DFT results

Formula  Space group  Functional  Volume [Å³ per atom]
Ba4ClSbTe2  I4/mmm  r2SCAN+D4  42.1
Rh-Cu compound RhCu3  I4/mmm  r2SCAN+rVV10  12.1